MgAs2 (I4_122) was studied in r2SCAN+rVV10, where its formation energy equals -0.41 eV per atom.

Within Boltzmann equation in the hybrid HSE06, BaTe2 (I4/mcm) (temperature: 300) is found to have a mean lattice thermal conductivity at 300 K by the Boltzmann equation in HSE06 of 1.31 W/(m K), a lattice thermal conductivity in its worst direction at 300 K by the Boltzmann equation in HSE06 of 1.29 W/(m K), a ratio of the best direction's lattice thermal conductivity to the worst's at 300 K by the Boltzmann equation in HSE06 of 1.02, a mean width of the phonons, as a share of their frequency, at 300 K by the Boltzmann equation in HSE06 of 3.00 % and a share of the lattice thermal conductivity that is tunnelling between modes at 300 K by the Boltzmann equation in HSE06 of 8.00 %.

Within r2SCAN with independent particles and r2SCAN's gap, YVO3 (Pnma) (gap: own, wavelength: 1280, thickness: 30) is found to have a spread of the onset of absorption between polarisations of 0.28 eV, an absorption coefficient at 1280 nm of 19.29 per μm, a limiting solar efficiency of a film 30 nm thick of 0.5 % and an electronic permittivity by independent particles of 8.62.

Within HSE06, CrMgO4 (C2/m) is found to have a static dielectric constant of 7.8.

The (110) surface plane of La2Sr2O5 (Cmce) was studied in r²SCAN (remark: may be polar), where its surface energy equals 1.16 J/m².

Within r2SCAN+rVV10, KGe3As3 (Pnma) is found to have a lattice thermal conductivity in its best direction at 300 K by the Boltzmann equation in r2SCAN of 5.53 W/(m K).

The (210) surface plane of RhNiGe (Pnma) (no spin) was studied in r2SCAN+rVV10, where its work function equals 4.98 eV.

Within anisotropic Eliashberg theory in r2SCAN, Cd4BaGe2 (Cmmm) is found to have a superconducting temperature by anisotropic Eliashberg theory in r2SCAN, with any correction for spin-orbit coupling of 0.2 K.